Calculated properties

Crystal; Space group; Case; Method; Remark; Result
Ga-Zn-O in the amorphous phase (Ga:Zn at. ratio 1:2); -; Zn atom (bonded to 4 O at 1.94 to 2.03 Å), undefected host, quenched structure no. 4; r²SCAN; "such values missed their lab check; a learned potential made the glass; the sign means little, as η is near 1"; "C_Q(⁶⁷Zn) 15.6 MHz; EFG asymmetry parameter η 0.98"
otherwise H-covered Ge(001)-2×1; -; "reaction BCl2* + H* → BCl* + HCl(g) (elimination from an adsorbed fragment; the group's Cl leaves with the other site's H, and its B atom bonds to that site) at neighbouring atoms of two dimers in one row (Ge-BCl2 and Ge-H), 2.56 nm² cell"; r²SCAN+rVV10; "not checked against measurements; a higher saddle may lie on the way"; "activation barrier 2.62 eV; reverse barrier from the adsorbed products 0.59 eV"
substitutional Pb on the Te site in freestanding 2H-MoTe2 monolayer; -; -; r²SCAN+rVV10; such values missed their lab check; "(-/2-) CTL above the VBM 1.51 eV; (-/2-) CTL below the CBM -0.33 eV; vacuum-aligned ε(-1/-2) -3.57 eV"
amorphous In-Zn oxide (In:Zn = 2:1); -; "In atom (neighbours O at 2.07, 2.07, 2.08, 2.09 and 2.18 Å; nearest metal Zn at 3.22 Å; 2.63 Å from the defect) at interstitial H (charge +1; as a hydroxyl; nearest metals Zn at 2.4 Å, In at 2.6 Å, In at 2.7 Å, In at 2.7 Å and Zn at 3.0 Å)"; HSE06 ΔSCF on r²SCAN geometries; "not checked against measurements; a learned potential made the glass; includes a lasting rearrangement of the glass; without the cell's charged background, about 0.2 eV higher per unit of positive charge"; In 3d BE shift vs. mean In BE of the defect-free film -0.10 eV
O-precovered Ru(0001) (0.25 ML, hcp sites, 2×2); -; "C atom (in CH3ClSi; bonded to 3 H and Si) of reacted SiMeCl3 (split into CH3ClSi (on O and Ru) and 2 × Cl (on Ru)), θ = 0.99 nm⁻²"; PBEsol ΔSCF on r²SCAN+rVV10 geometries; "not checked against measurements; other products may be lower"; core-level C 1s binding-energy shift (relative to C bonded to 3 H and Si in gaseous SiMeCl3, after adding the adsorbate-free surface's work function) -1.80 eV
IrSi; Pnma; Rh migration by the vacancy mechanism, starting from Rh on Si's site and a vacancy of Si, whose lowest pair has Rh moved to Ir's site, axes b < a < c, rich limits set by the pure elements or spontaneous vacancies, ignoring other compounds; optB86b-vdW on r²SCAN geometries; "the same calculation in r2SCAN missed its lab check; an upper bound; diffusion in real samples may be far faster"; "Q with thermal equilibrium vacancies (Ir-rich limit) 2.47 eV; Q with thermal equilibrium vacancies (Si-rich limit) 3.76 eV"
the reaction Co(acac)2* → Co(CH3C(O)CHC(CH2)O)(acac)* + H* on Co/Si-terminated CoSi(100) precovered with 6.4 Cl per nm²; -; 1.56 nm² cell, acac: acetylacetonate; harmonic transition-state theory on RPBE//rev-vdW-DF2; "may be too fast, as any rise to the separated fragments isn't counted; the reactant is unbound in this method, so this means little"; "log10(k_f/s⁻¹) at 200 °C -16.0; log10(k_f/s⁻¹) at 300 °C -11.2; log10(k_f/s⁻¹) at 400 °C -7.8"
the reaction NiI2* → NiI* + I* on Al-terminated NiAl(100); -; -; harmonic transition-state theory on r²SCAN+rVV10//rev-vdW-DF2; the same calculation in rev-vdW-DF2 missed its lab check on barriers; "log10(k_f/s⁻¹) at 200 °C 11.6; log10(k_f/s⁻¹) at 300 °C 11.7; log10(k_f/s⁻¹) at 400 °C 11.8; base-10 logarithm of the per-site reverse rate constant in s⁻¹ at 300 °C and unit coverages 10.6"
diffusion of the interstitial C along the coincidence interface of NiAl(110) with Ta-terminated WC-type TaN(0001); -; 13:20 surface unit cells, twist angle 16.1°, in-plane strain in TaN of 1.5% and -0.6%; r²SCAN; "this method missed its lab check; an idealized interface"; "activation energy for migration along [001] 1.48 eV; activation energy for migration along [1-10] 1.48 eV; migration barrier along the easiest direction, referenced to bulk 1.05 eV; migration barrier in the easiest direction minus the bulk's, plus the segregation energy -1.96 eV"
amorphous In-Ga oxide (In:Ga = 1:5); -; "O atom (neighbours Ga at 1.89 Å (which has 4 O), Ga at 1.92 Å (4 O), In at 2.25 Å (5 O), In at 2.53 Å (5 O); 2.51 Å from the defect) at an O vacancy (charge +2; the missing O was bonded to 1 In and 3 Ga; nearest metals In at 2.0 Å, Ga at 2.2 Å, Ga at 2.4 Å, Ga at 2.8 Å and Ga at 3.3 Å)"; r²SCAN with half a core hole; "such values missed their lab check; a learned potential made the glass; includes a lasting rearrangement of the glass"; "E_onset(with defect) − E_onset(without defect) for the same atom's O K-edge absorption 0.20 eV; shift of the intensity-weighted mean energy of the O K-edge absorption vs. the same atom with the defect absent -0.28 eV"
As on Ga's site near the interface of Al2O3 on cation-terminated In0.5Ga0.5As(001); -; 0.6 Å into the In0.5Ga0.5As from interface 1, the upper cation-terminated (001) face of In0.5Ga0.5As against Al2O3; TASK; "one site in one model; shallow levels aren't counted"; charge state stable throughout the band gap of In0.5Ga0.5As 0.00 e
beta-silicon nitride; -; substitutional Hg impurity at the Si site, charge -3, spin 1/2, about Cs symmetry, nucleus: N with 3 Si at 1.74 to 1.75 Å, 3.33 Å from the atom with the most spin, mean of 2 alike; r²SCAN on HSE06 geometries; "this charge is never the stable one; in a test radical the isotropic part was over 25% off the all-electron value"; "¹⁴N isotropic hyperfine coupling constant 3.96 MHz; ¹⁴N anisotropic hyperfine constant b (A∥ = a + 2b) 1.04 MHz"
gas-phase dissociative ionization e⁻ + Fe(chd)(CO)3 → Fe(CO)3⁺ + chd + 2 e⁻; -; chd: 1,3-cyclohexadiene; B2GP-PLYP-D3(BJ)//ωB97X-D3(BJ); not checked against measurements; thermochemical threshold E_th(0 K) 11.14 eV
regular Al–O bond, near-interface, Al2O3 on Ge(001); -; 0.9 Å into the amorphous Al2O3 from interface 1, the upper (001) face of Ge against Al2O3, total charge 0, reaction: Al-O + HF → Al-F + H-O; RPBE; "one path at one site in one model; a route with other bond changes is lower; not checked against measurements"; apparent activation energy relative to the separated neutral site and gas-phase HF 1.12 eV
cubic RuTi; Pm-3m, cubic; Ir diffusing by the vacancy mechanism, substituting for Ru, as a complex with a vacant Ru site; RPBE on r²SCAN geometries; "the same calculation in r2SCAN missed its lab check; an upper bound"; Q at fixed vacancy concentration 4.21 eV
aqueous cleavage of the Si-P bond of SiH2(OH)-PH2 (a cluster model of phosphorus-doped silicon) by HF with H3O⁺; -; 3 more waters included explicitly, 1 mol dm⁻³ etchant with its components already associated, proceeds associatively; DLPNO-CCSD(T)/CBS//B3LYP-D4 plus ωB97M-V/SMD solvation; this method missed its lab check; "Gibbs energy of the fourth transition state relative to the separated reactants (Si-P breaks, Si-O breaks and H transfer, 25 °C) -10.3 kJ/mol; ΔG of the product complex vs. separated reactants (25 °C) -76.8 kJ/mol"
cubic ruthenium aluminide (RuAl); Pm-3m, cubic; Cu-C pair (Cu on Ru's site and interstitial C), CsCl-type structure, 108-site supercell, separation 4.70 Å, 1 shared host neighbour, C with 2 Al and 4 Ru neighbours; r²SCAN; -; d_min(C-Al) 1.93 Å
4H-silicon carbide; -; H–vacancy complex (H_i–v_C), quasi-cubic (k) C site, total magnetic moment 1 μB for q = +2 and 0 μB for q = +1, metastable configuration for q = +2; HISS; "one charge is never the lowest (negative U); one vibration describes it poorly; such values missed their lab check"; "HR factor, q = +2, starting at the q = +1 geometry 28; 1D effective phonon energy ħΩ, charge +2, +2/+1 CCD 33 meV; HR factor, q = +1, starting at the q = +2 geometry 15; 1D effective phonon energy ħΩ, charge +1, +2/+1 CCD 49 meV; emission linewidth at 0 K for electron capture by the +2 charge state 0.30 eV"
clean Mo(110); -; "band of the rock of CH3 bonded to three Mo (mixed with the symmetric Mo-C stretch of CH3 bonded to three Mo; the lower in wavenumber of 2 such; one mode per cell) at the reacting site after the step GaMe3 → GaMe2* + Me*, simulation cell of 1.1 nm²"; r²SCAN+rVV10; "such values missed their lab check in r2SCAN+rVV10; the product may have lower forms"; "harmonic vibrational wavenumber ν̃ 360 cm^-1; harmonic wavenumber with deuterium substituted for hydrogen 271 cm^-1"
gaseous ScEt3; -; name: triethylscandium; G0W0@ωB97X-D3(BJ)//ωB97X-D3(BJ); not checked against measurements; "IE of occupied level 1, numbered from the top with degenerate levels merged 8.0 eV; IE of occupied level 2, numbered from the top with degenerate levels merged 8.6 eV; IE of occupied level 3, numbered from the top with degenerate levels merged 12.3 eV; IE of occupied level 4, numbered from the top with degenerate levels merged 12.8 eV; IE of occupied level 5, numbered from the top with degenerate levels merged 13.0 eV; IE of occupied level 6, numbered from the top with degenerate levels merged 14.6 eV"
outward migration of carbon at W(100); -; 1.2 × 10¹⁴ C atoms/cm², migration from the most favorable site 2.15–4.3 Å deep to the most favorable one no deeper than 2.15 Å; rev-vdW-DF2; "not checked against measurements; not the effective barrier, as the route passes a lower minimum that would trap the atom"; transition-state energy relative to the initial state, excluding zero-point energy 1.74 eV
baddeleyite (zirconium oxide); -; F–C complex (F_O–C_O), charge 0, spin 1/2, on the O site with 4 Zr at a mean 2.21 Å and the O site with 3 Zr at a mean 2.09 Å, about C1 symmetry, nucleus: Zr with 6 O at 2.07 to 2.33 Å and 1 C at 2.20 Å, 2.2 Å from the atom with the most spin; HSE; "this charge is never the stable one; the sign means little, as η is near 1"; "C_Q(⁹¹Zr) -31.7 MHz; EFG asymmetry parameter η 0.92"
cubic zirconium monocarbide (ZrC); Fm-3m, cubic; tensile axis ∥ [100], all other σ_ij = 0; GGA-PBEsol; -; "true tensile stress at 1% strain 4.34 GPa; true tensile stress at 2.5% strain 10.1 GPa; true tensile stress at 5% strain 17.7 GPa; true tensile stress at 7.5% strain 23.4 GPa"
otherwise H-covered diamond(110); -; "reaction NH2* → NH* + H* (decomposition of an adsorbed fragment; the group's H moves to a surface C atom that is bonded to its site) at two bonded surface atoms (C-NH2 and bare C), 1.07 nm² cell"; transition-state theory on HSE06-D3(BJ)//r²SCAN+rVV10 with a CCSD(T) cluster correction; r2SCAN+rVV10 missed its lab check on barriers; "log₁₀ k at 700 °C (barrier crossing, k in s⁻¹) 4.4; log₁₀ k at 900 °C (barrier crossing, k in s⁻¹) 5.9; log₁₀ k at 1100 °C (barrier crossing, k in s⁻¹) 6.9"